Computed values

[r²SCAN+rVV10] Bi2InNaCs2 (#72): E_form = -0.57 eV atom⁻¹
[r²SCAN] Pd13Na3Si2 (001) surface (#123): surface energy σ = 0.97 J/m2